{"formula": "NH2 adsorbed on Ru(0001) precovered with 2.0 tmm per nm²", "case": "1.02 nm² cell, tmm: trimethylenemethane", "xc": "r2SCAN+rVV10//rev-vdW-DF2", "remark": "the same calculation in rev-vdW-DF2 missed its lab check on clean surfaces", "formation energy ΔE_f with respect to gaseous NH3 and H2 [eV]": -0.69, "weakening of adsorption relative to the clean surface (positive if weaker) [eV]": 0.12}
{"formula": "MoH2Cp adsorbed on Mo(110)", "xc": "rev-vdW-DF2", "remark": "this method missed its lab check", "formation energy referenced to solid Mo and gas-phase CH4 and H2 [eV]": 3.36}